First-principles data

[rigid-ion Morse (force field)] Al2 O3 [R3m], +0.75% biaxial strain parallel to (0001): lowest optical phonon at the zone centre (negative if imaginary) = 210.9 cm⁻¹
[PET-OMAD-S (machine-learned potential)] RuPt2Ni [P4/mmm]: lowest optical phonon at the zone centre (negative if imaginary) = 108.5 cm⁻¹
[PET-OMAD-S (machine-learned potential)] ordered WSe₁.₅S₀.₅, sheet: lowest optical phonon at the zone centre (negative if imaginary) = 100.4 cm⁻¹
[PBEsol] Bi1 Sb1 Te4 Tl2 [C2/m]: lowest optical phonon at the zone centre (negative if imaginary) = 38.88 cm⁻¹
[LDA] ordered In₀.₅Al₀.₅P [P4̄m2], +1.6% biaxial strain parallel to (001): lowest optical phonon at the zone centre (negative if imaginary) = 101.2 cm⁻¹
[PBE] SiZrO4 [I-4m2]: lowest optical phonon at the zone centre (negative if imaginary) = 103.7 cm⁻¹
[PBEsol] GeHfO3 [Pm-3m]: lowest optical phonon at the zone centre (negative if imaginary) = -233.4 cm⁻¹, mean electronic relative permittivity = 8.249, long-wavelength refractive index (mean over directions) = 2.872, birefringence (extraordinary less ordinary index) = 0.000
[PBEsol] NbCoSn [F-43m]: lowest optical phonon at the zone centre (negative if imaginary) = 212.9 cm⁻¹, birefringence (extraordinary less ordinary index) = 0.000
[PBEsol] Al2 Ta1 Ti1 [Cmmm]: lowest optical phonon at the zone centre (negative if imaginary) = 125.6 cm⁻¹
[PBEsol] Pd1 Te2 [P3̄m1], P = 6 GPa: lowest optical phonon at the zone centre (negative if imaginary) = 91.65 cm⁻¹
[rVV10] ordered GaTe₀.₂₅Se₀.₂₅S₀.₅ [P3m1], +0.5% biaxial strain parallel to (0001): lowest optical phonon at the zone centre (negative if imaginary) = 20.57 cm⁻¹
[PBE+D3] Hg3 S1 Te2 [P3m1], ε_[0001] = +1.5%, uniaxial: lowest optical phonon at the zone centre (negative if imaginary) = 14.51 cm⁻¹
[PET-MAD-S 1.6 (machine-learned potential)] Ni1 Sb2 [Pnnm], -0.8% biaxial strain parallel to (010): lowest optical phonon at the zone centre (negative if imaginary) = 85.64 cm⁻¹
[PBE] Cl2 K5 P1 S4 [Amm2]: lowest optical phonon at the zone centre (negative if imaginary) = 46.54 cm⁻¹
[MACE-MPA-0 (machine-learned potential)] C1 S1 Zn3 [P3m1]: lowest optical phonon at the zone centre (negative if imaginary) = -45.96 cm⁻¹
[revPBE+SOC] MoSe2, sheet: lowest optical phonon at the zone centre (negative if imaginary) = 160.0 cm⁻¹
[PBEsol] RbCl [Pm-3m], +0.5% biaxial strain in the (110) plane: lowest optical phonon at the zone centre (negative if imaginary) = 96.90 cm⁻¹, mean electronic relative permittivity = 2.742; vs experiment: unstrained RbCl (Fm-3m): electronic permittivity 2.19
[PBEsol] B6 P1 [R3̄m], +1% biaxial strain parallel to (101̄0): lowest optical phonon at the zone centre (negative if imaginary) = 323.3 cm⁻¹, mean electronic relative permittivity = 7.623, long-wavelength refractive index (mean over directions) = 2.761; vs experiment: unstrained B6 P1 (R-3m): refractive index 2.8 (at 589 nm, in the basal plane, 300 K)
[PBE] Pt1 Se2, sheet, -1% in-plane biaxial strain: lowest optical phonon at the zone centre (negative if imaginary) = 171.4 cm⁻¹
[EAM (force field)] CoCuAl3 [P3m1]: lowest optical phonon at the zone centre (negative if imaginary) = 106.7 cm⁻¹
[PET-OMat-S (machine-learned potential)] YScBN3 [Imm2]: lowest optical phonon at the zone centre (negative if imaginary) = -745.4 cm⁻¹
[SevenNet-l3i5 (machine-learned potential)] In1 K1 Se2 [P4̄m2]: lowest optical phonon at the zone centre (negative if imaginary) = 44.45 cm⁻¹
[SevenNet-0 (machine-learned potential)] Rb2ZnSeSO6 [R-3m]: lowest optical phonon at the zone centre (negative if imaginary) = 38.68 cm⁻¹
[r2SCAN] wurtzite Si₀.₅Ge₀.₅ [P6₃mc], +2% strain along the [11̄00] axis, no transverse cell relaxation: lowest optical phonon at the zone centre (negative if imaginary) = 76.67 cm⁻¹
[PBE] BeSiN2 [P-6m2]: lowest optical phonon at the zone centre (negative if imaginary) = -465.4 cm⁻¹
[SevenNet-l3i5 (machine-learned potential)] MoReC2Te2 [P2/m] (remark: doubtful: it relaxed to a cell whose proportions differ from the given one's by over 8%): lowest optical phonon at the zone centre (negative if imaginary) = -396.9 cm⁻¹
[r2SCAN] O2 Ti1 [P4₂/nmc], cell parameters taken from HfO₂: lowest optical phonon at the zone centre (negative if imaginary) = -139.0 cm⁻¹, mean electronic relative permittivity = 7.734, long-wavelength refractive index (mean over directions) = 2.781; vs experiment: unstrained O2 Ti1 (phase not stated): refractive index 2.56; unstrained O2 Ti1 (rutile, P42/mnm): electronic permittivity 7.37 (weighted mean over directions)
[PBEsol] Cu1 I1, sheet: lowest optical phonon at the zone centre (negative if imaginary) = 31.79 cm⁻¹
[PBE] wurtzite AlN, -1.5% biaxial strain parallel to (0001): lowest optical phonon at the zone centre (negative if imaginary) = 231.4 cm⁻¹, mean electronic relative permittivity = 4.510; vs experiment: unstrained AlN (P63mc): electronic permittivity 4.6
[PET-MAD-S 1.6 (machine-learned potential)] Hg1 S1 [P6₃mc], +2.25% biaxial strain parallel to (0001): lowest optical phonon at the zone centre (negative if imaginary) = 19.28 cm⁻¹
[SevenNet-0 (machine-learned potential)] As1 B6 Sb5 [P3m1]: lowest optical phonon at the zone centre (negative if imaginary) = 42.92 cm⁻¹
[rev-vdW-DF2] ordered W₀.₅Mo₀.₅Se₀.₅Te₁.₅ [P3m1]: lowest optical phonon at the zone centre (negative if imaginary) = 24.27 cm⁻¹